Computed values

compound  theory  remark  work function of the separated electrode [eV]  unrelaxed W_sep [J/m2]
Ti3Be deposited on a-ZrO2  r2SCAN meta-GGA  a learned potential made the glass  3.70  4.43